Ti2GeO6 [C2/c] | DFT-r2SCAN (remark: doubtful: it includes the strain energy of another functional's geometry) | enthalpy of formation -2.73 eV per atom